Calculated properties

Task: estimate the r2SCAN+rVV10 result for Ge1 In1 Te3 [P3̄1m].
Answer: ΔEf -0.27 eV atom⁻¹

Q: What does r2SCAN give for dolomite-type MgSn(BO₃)₂?
A: The ΔEf is -2.52 eV atom⁻¹.

Q: What does PBE give for Al1 K1 S1 Se1 [I2₁2₁2₁]?
A: The ΔEf is -1.19 eV atom⁻¹.

Task: estimate the r2SCAN+rVV10 result for C4 I1 Nd1 Se1 [Pm] (ISPIN = 1).
Answer: ΔEf -0.80 eV atom⁻¹